Calculated properties

Within PBE0, the Y_{Zr}-Si_{Zr} complex in monoclinic zirconium(IV) oxide in P21/c is found to have a pair binding energy (Si_{Zr}[1+] + Y_{Zr}[1−] -> (Si_{Zr}-Y_{Zr})[0], energy cost of separating the pair) of 0.51 eV and a pair binding energy (Si_{Zr}[0] + Y_{Zr}[1−] -> (Si_{Zr}-Y_{Zr})[1−], energy cost of separating the pair) of 0.45 eV. The Zr_{Al}-Ti_{Al} complex in wurtzite aluminium nitride in P63mc was studied in DFT (r2SCAN), where its pair binding energy (Ti_{Al}[1+] + Zr_{Al}[1+] -> (Ti_{Al}-Zr_{Al})[2+], energy cost of separating the pair) equals -0.50 eV, its pair binding energy (Ti_{Al}[0] + Zr_{Al}[1+] -> (Ti_{Al}-Zr_{Al})[1+], energy cost of separating the pair) equals 0.33 eV, its pair binding energy (Ti_{Al}[0] + Zr_{Al}[0] -> (Ti_{Al}-Zr_{Al})[0], energy cost of separating the pair) equals 0.99 eV, its pair binding energy (Ti_{Al}[1−] + Zr_{Al}[0] -> (Ti_{Al}-Zr_{Al})[1−], energy cost of separating the pair) equals 1.25 eV and its pair binding energy (Ti_{Al}[1−] + Zr_{Al}[1−] -> (Ti_{Al}-Zr_{Al})[2−], energy cost of separating the pair) equals 0.96 eV. The Mg_{Si}-Mg_{Si} complex in β-trisilicon tetranitride was studied in DFT (r2SCAN) (remark: the host may rearrange around Mg_Si–Mg_Si(0)), where its pair binding energy (Mg_{Si}[0] + Mg_{Si}[0] -> (Mg_{Si}-Mg_{Si})[0], energy cost of separating the pair) equals 0.83 eV. Within hybrid DFT (HSE06), the Mg_{Ti}-Ga_{Ti} complex in rutile (titanium(IV) oxide) (remark: sensitive to the host's soft mode) is found to have a pair binding energy (Ga_{Ti}[1−] + Mg_{Ti}[2−] -> (Ga_{Ti}-Mg_{Ti})[3−], energy cost of separating the pair) of 0.07 eV. Within hybrid DFT (HSE06), Cl on Se's site next to a vacancy of Se in zinc-blende ZnSe in F-43m (remark: the host may rearrange around Cl_Se–v_Se(-1)) is found to have a pair binding energy (Cl_{Se}[1+] + Va_{Se}[0] + 2 e⁻ -> (Cl_{Se}-Va_{Se})[1−], energy cost of separating the pair) of 1.06 eV. Within DFT (r2SCAN), the Mg_{Al}-Cl_{O} complex in α-aluminum(III) oxide is found to have a pair binding energy (Cl_{O}[1+] + Mg_{Al}[1−] -> (Cl_{O}-Mg_{Al})[0], energy cost of separating the pair) of 0.78 eV. Within hybrid DFT (HSE06), the O_{i}-Si_{Hf} complex in ordered Hf0.5Zr0.5O2 in Pc (ordered alloy structure) (remark: some electrons of Si_Hf–O_i(-4) may be the host's own; Si_Hf–O_i(-4) may not be converged; some electrons of Si_Hf(-2) may be the host's own) is found to have a pair binding energy (n-type limit, EF = Ec, energy cost of separating the pair) of 0.30 eV. Within PBE0, the F_{i}-Al_{Hf} complex in monoclinic hafnium(IV) oxide in P21/c (remark: Al_Hf–F_i can rearrange into a lower defect; F_i can rearrange into a lower defect) is found to have a pair binding energy (Al_{Hf}[1−] + F_{i}[1−] -> (Al_{Hf}-F_{i})[2−], energy cost of separating the pair) of 0.08 eV. Within DFT (r2SCAN), the F_{i}-Al_{Si} complex in 4H-carborundum in P63mc is found to have a pair binding energy (Al_{Si}[1−] + F_{i}[1+] -> (Al_{Si}-F_{i})[0], energy cost of separating the pair) of 1.26 eV and a pair binding energy (Al_{Si}[1−] + F_{i}[1−] -> (Al_{Si}-F_{i})[2−], energy cost of separating the pair) of -0.12 eV. Cl on O's site next to Li on Ga's site in beta-Ga2O3 in C2/m was studied in hybrid DFT (HSE06), where its pair binding energy (EF = Ev + Eg/2, energy cost of separating the pair) equals 1.85 eV, its pair binding energy (n-type limit, EF = Ec, energy cost of separating the pair) equals 1.85 eV and its pair binding energy (neutral defects, energy cost of separating the pair) equals 4.40 eV. Within hybrid DFT (HSE06), F on O's site next to Ti on Hf's site in HfSiO4 in I41/amd (remark: some electrons of F_O–Ti_Hf(-4) may be the host's own; the host may rearrange around F_O(-1)) is found to have a pair binding energy (F_{O}[1−] + Ti_{Hf}[2−] + e⁻ -> (F_{O}-Ti_{Hf})[4−], energy cost of separating the pair) of -0.83 eV. Within DFT (r2SCAN), Al on Si's site next to a vacancy of O in α-quartz SiO2 in P3221 is found to have a pair binding energy (Al_{Si}[1−] + Va_{O}[2+] -> (Al_{Si}-Va_{O})[1+], energy cost of separating the pair) of 2.88 eV and a pair binding energy (Al_{Si}[1−] + Va_{O}[0] -> (Al_{Si}-Va_{O})[1−], energy cost of separating the pair) of 0.06 eV. Zn on Sn's site next to Zn on Sn's site in rutile SnO2 in P42/mnm was studied in PBE0 (remark: Zn_Sn–Zn_Sn(-4) may not be converged), where its pair binding energy (Zn_{Sn}[2−] + Zn_{Sn}[2−] -> (Zn_{Sn}-Zn_{Sn})[4−], energy cost of separating the pair) equals -1.52 eV. The Va_{O}-N_{O} complex in rutile germanium(IV) oxide in P42/mnm was studied in hybrid DFT (HSE06), where its pair binding energy (N_{O}[0] + Va_{O}[2+] -> (N_{O}-Va_{O})[2+], energy cost of separating the pair) equals 0.44 eV, its pair binding energy (N_{O}[1−] + Va_{O}[2+] -> (N_{O}-Va_{O})[1+], energy cost of separating the pair) equals 1.42 eV and its pair binding energy (N_{O}[1−] + Va_{O}[0] -> (N_{O}-Va_{O})[1−], energy cost of separating the pair) equals 0.38 eV. Within hybrid DFT (HSE06), the Zn_{i}-Cu_{Zn} complex in wurtzite zinc monoxide in P63mc is found to have a pair binding energy (Cu_{Zn}[0] + Zn_{i}[2+] + e⁻ -> (Cu_{Zn}-Zn_{i})[1+], energy cost of separating the pair) of 2.53 eV. The Sn_{C}-Be_{C} complex in cubic diamond (carbon) was studied in DFT (r2SCAN), where its pair binding energy (Be_{C}[1+] + Sn_{C}[0] -> (Be_{C}-Sn_{C})[1+], energy cost of separating the pair) equals 5.77 eV, its pair binding energy (Be_{C}[0] + Sn_{C}[0] -> (Be_{C}-Sn_{C})[0], energy cost of separating the pair) equals 5.43 eV, its pair binding energy (Be_{C}[1−] + Sn_{C}[0] -> (Be_{C}-Sn_{C})[1−], energy cost of separating the pair) equals 1.79 eV and its pair binding energy (Be_{C}[2−] + Sn_{C}[0] -> (Be_{C}-Sn_{C})[2−], energy cost of separating the pair) equals -1.18 eV. The N_{i}-S_{N} complex in alpha-gallium mononitride was studied in DFT (r2SCAN) (remark: S_N–N_i(+4) has rearranged away from the named sites; S_N–N_i(+4) may not be converged), where its pair binding energy (S_{N}[1+] + N_{i}[3+] -> (S_{N}-N_{i})[4+], energy cost of separating the pair) equals -2.36 eV. Si on Sb's site next to interstitial H in zinc-blende GaSb in F-43m was studied in hybrid DFT (HSE06), where its pair binding energy (p-type limit, EF = Ev, energy cost of separating the pair) equals 0.86 eV, its pair binding energy (EF = Ev + Eg/2, energy cost of separating the pair) equals 0.86 eV and its pair binding energy (neutral defects, energy cost of separating the pair) equals 1.61 eV. Within hybrid DFT (HSE06), the Va_{In}-Si_{In} complex in zinc-blende indium monophosphide in F-43m (remark: Si_In–v_In(+1) can rearrange into a lower defect; the host may rearrange around Si_In–v_In(+1); Si_In–v_In can rearrange into a lower defect; v_In(0) can rearrange into a lower defect; the host may rearrange around v_In(0); v_In can rearrange into a lower defect) is found to have a pair binding energy (p-type limit, EF = Ev, energy cost of separating the pair) of 0.07 eV.